HSE06 on r2SCAN geometries run on amorphous In-Ga-Zn-O (In:Ga:Zn = 3:2:1), O atom (bonded to 2 In, 1 Ga and 1 Zn at 2.01 to 2.11 Å), no defects, quench #7 (remark: such values missed their lab check; a learned potential made the glass) finished: NQCC C_Q for ¹⁷O = 2.60 MHz
ωB97M-V/C-PCM//B3LYP-D4 run on the aqueous cleavage of the Si-O bond of SiF3-OB(OH)2 (a cluster model of borosilicate glass) by acid hydrolysis with H3O⁺, 3 further explicit waters, etchant at 1 mol/L, associative path (remark: this method missed its lab check; probably too high, as the hydronium must stay beside the bond) finished: ΔG(separated reactants → reactant complex) at 25 °C = 50.0 kJ mol⁻¹, Gibbs free energy change from the isolated reactants to the second transition state (hydrogen transfer) at 25 °C = 79.3 kJ mol⁻¹, G(INT2, adduct) − G(separated reactants) at 25 °C = 79.1 kJ mol⁻¹, relative Gibbs energy of the third transition state (hydrogen transfer, 25 °C, separated reactants = 0) = 77.2 kJ mol⁻¹